First-principles data

Pt2RhMg (space group Cmmm, #65) was studied in r2SCAN, where its bulk modulus K equals 209 GPa.
Within r2SCAN, ZrHfSrBaO6 (space group F-43m, #216) is found to have a shear modulus of 99.1 GPa, a tensile modulus of 247 GPa, a ν of 0.24, a ρ of 6.80 g/cc, a bulk modulus B of 161 GPa and a universal anisotropy index A^U of 0.10.